Calculated properties

* GeSi2 [I41/amd], -1% uniaxial strain along [100]: PET-OMat-S (machine-learned potential) cell volume per atom 21.2 Å3/atom
* Pt2AgGa [No. 123]: PBEsol bulk resistivity at room temperature 3.8 μΩ cm
* La4Ga4SeS [No. 12]: HSE06 formation energy per atom -1.44 eV atom⁻¹
* RbY2TlTe4 [No. 187]: PBEsol Debye temperature from elastic constants 180.4 K